First-principles data

Ta3Ru5B2 (tantalum ruthenium boride) (P4/mbm), Ti-for-Ta substitution (8-fold site), 1 in 12
functional: DFT (r2SCAN)
density of states N(E) averaged over approximately EF ± 0.4 eV: 0.178 states/eV per atom

In2TeS (Pmn21), (110) surface, 7.8 Å film
functional: revTPSS
electron affinity χ: 4.6 eV

Mo2SSe3 (C2/m), sheet, 1 layer
functional: r2SCAN+rVV10
calculated Eg (direct): 1.694 eV

HfZr3N4 (hafnium zirconium nitride) (P-6m2)
functional: DFT (PBEsol)
formation energy per atom: -1.9 eV atom⁻¹

AlInPAs (Pmm2), Se-for-P substitution, 1 in 8
functional: DFT (PBE)
remark: doubtful: it includes the strain energy of another functional's geometry
ΔE_sub: 0.6 eV

MgZnO2 (magnesium zinc oxide) (R3m), (11-20) surface, 8.2 Å film
functional: hybrid DFT (HSE06)
IP: 6.7 eV

W3Ge2Si4(100) surface (C2/m), 6.0 Å film
functional: RPBE
work function Φ: 4.7 eV

α-CsCl (Pm-3m), I substituting for Cl, 1 in 16
functional: AM05
remark: doubtful: it includes the strain energy of another functional's geometry
ΔE_sub: 0.8 eV

In3Al2P2As3 (Cm), (010) surface, 6.2 Å film
functional: SevenNet-l3i5 (machine-learned potential)
γ_surf: 0.6 J/m²

TiSiC2 (P3m1), neutral Si vacancy (site 2 of 2), under -1.5% of biaxial strain in the (0001) plane (on the ordered crystal's own axes), 32-atom cell
functional: DFT (LDA)
remark: doubtful: the cell, or its vacuum, may be too small for this result
calculated largest Eg near the Fermi energy: 0.840 eV
calculated gap between the highest occupied and lowest unoccupied levels: 0.840 eV

Ga2AlSbAs2 (Cm)
functional: DFT (PBEsol)
crystal density: 4.914 g/cm3
mean distance to the closest neighbouring atom: 2.483 angstrom
lattice constant a: 17.88 angstrom
unit-cell edge length b: 4.123 angstrom
c-axis lattice parameter: 8.253 angstrom
β angle of the conventional unit cell: 103.4 deg

β-GaS (P63/mmc), sheet, 2 layers
functional: r2SCAN+rVV10
electron affinity χ: 3.9 eV

HfTi3O8 (hafnium titanium oxide) (I-42m)
functional: DFT (PBEsol)
remark: doubtful: the cell and its end members may not have kept one structure
mixing enthalpy with respect to P42/nmc HfO2 and P42/nmc TiO2: -8.674 meV per atom

BaSrZrTiO6 (F-43m)
functional: HSE06+D3(BJ)
remark: doubtful: it includes the strain energy of another functional's geometry
mixing enthalpy with respect to Fm-3m Ba2ZrTiO6 and Fm-3m Sr2ZrTiO6: 4.517 meV per atom

GaAl5As5P (Pmm2)
functional: PET-OMat-S (machine-learned potential)
V/N: 23 A^3/atom

InGaAl6B4As12 (P1)
functional: DFT (PBE)
V/N: 21 A^3/atom

SnGeSi4N8 (Pm), neutral N vacancy (site 1 of 8), 28-atom cell
functional: DFT (PBE)
net spin magnetisation per cell: 0.995 Bohr magnetons
maximum local spin moment: 0.346 Bohr magnetons

zircon-type YAsO4 (I41/amd), (110) surface, 5.0 Å film
functional: DFT (PBEsol)
γ_surf: 0.9 J/m²

BaCuSbF (P4/nmm), (100) surface, 4.5 Å film
functional: PBEsol+D3(BJ)
remark: doubtful: it includes the strain energy of another functional's geometry
γ_surf: 0.9 J/m²

CdHgSe2 (P3m1)
functional: DFT (PBEsol)
V/N: 29 A^3/atom

TaVSb2O10 (Cm)
functional: DFT (PBEsol)
calculated band gap: 1.2 eV

epsilon-SnCu3(100) surface (Pmmn), 8.5 Å film
functional: PET-MAD-S 1.6 (machine-learned potential)
γ_surf: 1.1 J/m²

cuprostibite (dicopper antimonide)
functional: DFT (r2SCAN)
density of states N(E) averaged over approximately EF ± 0.4 eV: 0.281 states/eV per atom

In2GaAlSb4 (P-4m2), Ge substituting for Ga, 1 in 4
functional: DFT (PBEsol)
lattice constant a: 4.496 angstrom
c-axis lattice parameter: 12.64 angstrom
avg. dopant–NN distance (4 neighbors): 2.724 angstrom
relative change in mean atomic volume: 0.803 %

Nb8As3P5 (Cm), neutral As interstitial, 32-atom cell, from the pure elements
functional: DFT (PBE)
remark: doubtful: it includes the strain energy of another functional's geometry
ΔEf: 4.5 eV

TiZnO2Cl2 (Pmm2), two-dimensional crystal, 3 layers
functional: MACE-MPA-0+D3(BJ) (machine-learned potential)
cleavage energy: 0.2 J/m²

Lu-Zr compound LuZr (Cm), (010) surface, 8.2 Å film
functional: DFT (PBEsol)
density of states N(E) averaged over approximately EF ± 0.2 eV: 1.315 states/eV per atom

Ga2AlAs3 (P3m1), (11-20) surface, 4.1 Å film
functional: DFT (LDA)
remark: doubtful: it includes the strain energy of another functional's geometry
γ_surf: 0.7 J/m²

Ti4ZnAs4Se(001) surface (I4/mmm), 5.1 Å film
functional: SevenNet-l3i5 (machine-learned potential)
γ_surf: 0.4 J/m²

CdHgZnTe3 (cadmium mercury zinc telluride) (Imm2), neutral antisite Zn on the Cd sublattice, 30-atom cell
functional: DFT (PBE)
average nearest-neighbor outward relaxation at the defect site: -0.147 angstrom
maximum change in position of a host atom: 0.157 angstrom

B3P2Sb(11-20) surface (P3m1), 6.8 Å film
functional: DFT (PBE)
γ_surf: 1.2 J/m²

CaPd2Si2 (calcium palladium silicide) (I4/mmm), (100) surface, 4.2 Å film
functional: DFT (r2SCAN)
work function Φ: 4.1 eV